{"compound": "Ba2HgWO6", "space_group": "Fm-3m", "method": "DFT-r2SCAN", "ρ [g cm⁻³]": 8.29, "energy above the convex hull of competing phases [meV atom⁻¹]": 51, "cohesive energy of the solid [eV per atom]": 5.35}